Simulation summary

Nb12MoW3 in I4/mmm, tetragonal ((001) plane strained biaxially by +1%) was studied in PBEsol+DMFT, where its calculated band gap equals 0.00 eV.

TiMo5 in Cmmm, orthorhombic was studied in DFT-r2SCAN, where its volume equals 15.6 Å³ per atom.